{"formula": "CaS₂C₂O₆F₆", "sg": "R-3, no. 148", "xc": "HSE06+D3(BJ)", "calculated electronic band gap [eV]": 8.62}
{"formula": "C₆Br₆", "sg": "P2₁/c, no. 14", "case": "(100)-plane biaxial strain: +1.5%, cell clamped out of plane", "xc": "r²SCAN50", "calculated electronic band gap [eV]": 6.27}